{"compound": "amorphous InGaZnO4 (cooled at 270 K/ps)", "system": "O atom (bonded to 1 In and 2 Ga; 3.22 Å from the defect) at an O vacancy holding two H (charge 0; as two H on metals; the missing O was bonded to 3 Zn; nearest metals Zn at 1.6 Å, Zn at 2.1 Å, Zn at 2.3 Å, Zn at 3.1 Å and In at 3.7 Å)", "method": "HSE06 on r²SCAN geometries", "remark": "such values missed their lab check; a learned potential made the glass", "¹⁷O C_Q [MHz]": 5.17}
{"compound": "gas-phase dissociative ionization e⁻ + ZnEt(SH) → Zn(SH)⁺ + C2H5 + 2 e⁻", "method": "PBE0-D3(BJ)//ωB97X-D3(BJ)", "remark": "not checked against measurements", "thermochemical threshold at 0 K [eV]": 10.93}
{"compound": "P42/nmc-phase ZrO2 whose cation sites are 6.25% Al and whose O sites are 1.56% vacant, the vacancies compensating the dopant", "system": "clamped to the polar phase's (111) plane at 0% biaxial strain, in its own lowest orientation, one quasi-random Zr30Al2O63 cell", "method": "PBEsol", "remark": "not checked against measurements", "direction-averaged optical permittivity": 5.41}
{"compound": "MoCl4 adsorbed on Mo(321)", "method": "detailed balance with unit sticking on optB88-vdW//rev-vdW-DF2", "remark": "the same calculation in rev-vdW-DF2 missed its lab check on binding energies; some starts fell apart, so it may be short-lived", "log₁₀ of the desorption rate coefficient in s⁻¹ at 200 °C": -44.1, "log₁₀ of the desorption rate coefficient in s⁻¹ at 300 °C": -33.3, "log₁₀ of the desorption rate coefficient in s⁻¹ at 400 °C": -25.8}